Simulation summary

HSE06 gives an Y atom occupying a La lattice site adjacent to an O vacancy defect in hexagonal lanthanum oxide (charge -1, spin 1/2, on the O site with 6 La at a mean 2.73 Å, about C1 symmetry, nucleus: La with 7 O at 2.36 to 2.84 Å, with the most spin) (remark: this charge is never the stable one; the defect's images may have set the spin's place; the isotropic part lacks core polarization) an A_iso(¹³⁹La) of -8.53 MHz and a ¹³⁹La dipolar hyperfine term A_dip (A∥ = A_iso + 2A_dip) of 4.64 MHz.

DD-PBE0 on HSE06 geometries predicts that a La atom occupying a Zr lattice site adjacent to a N atom occupying an O lattice site in zircon-type ZrSiO4 (charge 0, spin 1, about Cs symmetry, nucleus: La with 7 O at 2.30 to 2.47 Å and 1 N at 2.67 Å, part of the defect, 2.67 Å from the atom with the most spin) (remark: the ground state is unsure; the isotropic part lacks core polarization) has an A_iso(¹³⁹La) of 15.6 MHz and a ¹³⁹La dipolar hyperfine term A_dip (A∥ = A_iso + 2A_dip) of 17.9 MHz.

DD-PBE0 on HSE06 geometries predicts that a La atom occupying a Zr lattice site adjacent to a N atom occupying an O lattice site in monoclinic zirconia (P2_1/c, #14) (charge +1, spin 1/2, on the O site with 3 Zr at a mean 2.09 Å, about C1 symmetry, nucleus: La with 6 O at 2.24 to 2.44 Å and 1 N at 2.94 Å, part of the defect, 2.94 Å from the atom with the most spin) (remark: the isotropic part lacks core polarization) has an A_iso(¹³⁹La) of -1.63 MHz and a ¹³⁹La dipolar hyperfine term A_dip (A∥ = A_iso + 2A_dip) of 1.12 MHz.